Calculated properties

* Si(111) with one H on each top Si atom, etch step (*Si)2SiF2 → the surface without it + SiF2(g) (SiF2 leaving; once the site has reacted with 1 HF), periodic surface cell, 1.15 nm² in area: HSE06-D3(BJ)//r²SCAN+rVV10 (remark: r2SCAN+rVV10 missed its lab check on barriers; no saddle was found) E<sub>a</sub> 3.26 eV
* (0001)-oriented α-quartz (SiO<sub>2</sub>) with 9.7 × 10¹⁴ geminal surface hydroxyls per cm², etch step (*O)2SiF(OH) + HCl(g) → (*O)2SiClF + H2O(g) (HCl replacing OH), simulation box with 1.44 nm² in-plane area: r²SCAN+rVV10 (remark: this method missed its lab check on barriers) barrier height ΔE‡ above the adsorbed pre-reaction complex 1.10 eV, ΔE<sub>TS</sub> vs. isolated reactants 0.80 eV, reverse activation energy relative to the adsorbed products 0.69 eV, overall energy barrier (largest increase from any state to a subsequent one, including desorption) 1.10 eV
* Si<sub>0.5</sub>Ge<sub>0.5</sub>(100)(2×1) with one H per dimer atom, etch step (*Ge)2GeF2 + HF(g) → (*Ge)GeF3 + *GeH (HF breaking the Ge-Ge back bond; once the site has reacted with 1 HF), periodic surface cell, 1.22 nm² in area: ωB97M-V//r²SCAN+rVV10 with a CCSD(T) cluster correction (remark: r2SCAN+rVV10 missed its lab check on barriers; one random arrangement of the alloy) barrier height measured from the adsorbed state 2.26 eV, ΔE<sub>TS</sub> (relative to the separated reactants) 1.84 eV, activation barrier in the reverse direction 1.89 eV
* otherwise clean Si(001)-2×1, with one C atom in the nearest like top site that isn't bonded to the site, reaction SiH2* → SiH* + H* (decomposition of an adsorbed fragment; the group's H moves to a surface Si atom that is bonded to its site) bridging neighbouring atoms of two dimers in one row (Si and Si), 2.36 nm² cell: RPBE//r²SCAN+rVV10 (remark: r2SCAN+rVV10 missed its lab check on barriers; a state with two lone dangling bonds may have a lower, spin-polarized form) E<sub>a</sub> 0.74 eV, ΔE‡_rev 0.85 eV